DFT results

When TaLaBa$_2$O$_6$ (R$\bar{3}$, No. 148) (+4.5% biaxial strain in the (0001) plane) is calculated with PW91, the mean electron mass is 0.73 m_e.